Calculated properties

Calculations on Zn<sub>7</sub>P<sub>10</sub> (Fdd2) with DFT (r2SCAN) (remark: signs depend on the cell's orientation) yield a d33 coefficient for second-harmonic generation of 8.81 pm/V, a d32 coefficient for second-harmonic generation of -4.27 pm/V and a d31 coefficient for second-harmonic generation of 3.97 pm/V.

Calculations on Ba2CoReO6 (Fm-3m) with r²SCAN+U yield a per-axis rms displacement of Ba atoms from equilibrium at 298 K of 0.079 angstrom, a per-axis rms displacement of Co atoms from equilibrium at 298 K of 0.074 angstrom, a per-axis rms displacement of Re atoms from equilibrium at 298 K of 0.060 angstrom and a per-axis rms displacement of O atoms from equilibrium at 298 K of 0.089 angstrom.